First-principles data

Formula & Space group & Method & Result \\
\hline
Ti$_2$MnNiPd$_2$Al$_2$ & P$\bar{4}$m2, No. 115 & r2SCAN meta-GGA & d$_{NN}$(Ni–Al) 2.61 Å; d$_{NN}$(Pd–Al) 2.61 Å; d$_{NN}$(Ti–Mn) 2.61 Å; d$_{NN}$(Ti–Pd) 2.61 Å \\
huntite-type LaFe$_3$(BO$_3$)$_4$ & - & r²SCAN+U & d$_{NN}$(B–O) 1.37 Å; d$_{NN}$(Fe–O) 1.96 Å; d$_{NN}$(La–O) 2.44 Å \\
CaAu4Al8Si & P4mm & r2SCAN meta-GGA & d$_{NN}$(Au–Si) 2.46 Å; d$_{NN}$(Au–Al) 2.57 Å; d$_{NN}$(Ca–Si) 3.22 Å \\
ScMo & Imma, No. 74 & r2SCAN meta-GGA & closest Mo–Mo contact distance 2.44 Å; d$_{NN}$(Sc–Mo) 2.97 Å \\
K$_2$ZnGeBr$_6$ & R3, No. 146 & r²SCAN+rVV10 & d$_{NN}$(Zn–Br) 2.33 Å; d$_{NN}$(Ge–Br) 2.54 Å; d$_{NN}$(K–Br) 3.27 Å \\
NaRhP2O7 & P21 & r2SCAN meta-GGA & d$_{NN}$(P–O) 1.51 Å; d$_{NN}$(Rh–O) 2.02 Å; d$_{NN}$(Na–O) 2.29 Å \\
Hg$_5$InI & Imm2, No. 44 & r2SCAN meta-GGA & closest Hg–Hg contact distance 2.99 Å; d$_{NN}$(Hg–In) 3.00 Å; d$_{NN}$(In–I) 3.29 Å \\
PdCuAg$_2$ & P4/mmm, No. 123 & r2SCAN meta-GGA & closest Ag–Ag contact distance 2.76 Å; d$_{NN}$(Pd–Cu) 2.76 Å \\
Li$_4$PdSnO$_6$ & C2, No. 5 & r2SCAN meta-GGA & d$_{NN}$(Pd–O) 2.01 Å; d$_{NN}$(Li–O) 2.04 Å; d$_{NN}$(Sn–O) 2.07 Å \\
Na$_2$Cd$_2$TeO$_6$ & C2/m, No. 12 & r2SCAN meta-GGA & d$_{NN}$(Te–O) 1.94 Å; d$_{NN}$(Cd–O) 2.29 Å; d$_{NN}$(Na–O) 2.40 Å \\
La2PuS3 & P-3m1 & r2SCAN meta-GGA & d$_{NN}$(Pu–S) 2.85 Å; d$_{NN}$(La–S) 2.94 Å \\
Sc$_2$Ti$_2$CBi$_2$ & I4/mmm, No. 139 & r2SCAN meta-GGA & d$_{NN}$(Ti–C) 2.16 Å; d$_{NN}$(Sc–C) 2.25 Å; d$_{NN}$(Sc–Bi) 3.05 Å \\
CoRu$_4$Al$_5$ & P4/mmm, No. 123 & r2SCAN meta-GGA & d$_{NN}$(Co–Al) 2.52 Å; d$_{NN}$(Ru–Al) 2.56 Å \\
SrNiGaGe$_2$ & I$\bar{4}$m2, No. 119 & r2SCAN meta-GGA & d$_{NN}$(Ga–Ge) 2.50 Å; d$_{NN}$(Ni–Ge) 2.50 Å; d$_{NN}$(Sr–Ge) 3.25 Å \\
Rb2(OH)Br & P21/m & r²SCAN+rVV10 & d$_{NN}$(O–H) 0.97 Å; d$_{NN}$(Rb–O) 2.68 Å; d$_{NN}$(H–Br) 3.11 Å \\
MgN$_2$I$_2$ & C2/m, No. 12 & r²SCAN+rVV10 & closest N–N contact distance 1.09 Å; d$_{NN}$(Mg–I) 2.92 Å \\
PtSbAs & P2$_1$3, No. 198 & r2SCAN meta-GGA & d$_{NN}$(Pt–As) 2.55 Å; d$_{NN}$(Sb–As) 2.61 Å \\
ScPdAuZn & F$\bar{4}$3m, No. 216 & r2SCAN meta-GGA & d$_{NN}$(Pd–Zn) 2.78 Å; d$_{NN}$(Sc–Au) 2.78 Å; d$_{NN}$(Sc–Pd) 2.78 Å \\
Rb$_2$NaI$_3$ & Immm, No. 71 & r²SCAN+rVV10 & d$_{NN}$(Na–I) 3.27 Å; d$_{NN}$(Rb–I) 3.56 Å \\
Y$_6$Ag$_3$Al & P2$_1$/m, No. 11 & r2SCAN meta-GGA & d$_{NN}$(Y–Ag) 2.81 Å; d$_{NN}$(Y–Al) 3.03 Å \\
LiV$_3$OF$_{11}$ & P2$_1$, No. 4 & r²SCAN+U+rVV10 & d$_{NN}$(V–O) 1.69 Å; d$_{NN}$(V–F) 1.71 Å; d$_{NN}$(Li–F) 1.85 Å \\
NaAgSnCl$_4$ & Imma, No. 74 & r²SCAN+rVV10 & d$_{NN}$(Ag–Cl) 2.53 Å; d$_{NN}$(Na–Cl) 2.75 Å; d$_{NN}$(Sn–Cl) 2.81 Å \\
MgPt$_5$Te & P4/mmm, No. 123 & r2SCAN meta-GGA & d$_{NN}$(Pt–Te) 2.70 Å; d$_{NN}$(Mg–Pt) 2.78 Å; closest Pt–Pt contact distance 2.78 Å \\
Mg$_2$PdAu$_5$ & Pbam, No. 55 & r2SCAN meta-GGA & d$_{NN}$(Mg–Au) 2.81 Å; d$_{NN}$(Mg–Pd) 2.84 Å; d$_{NN}$(Pd–Au) 2.86 Å; closest Au–Au contact distance 2.87 Å \\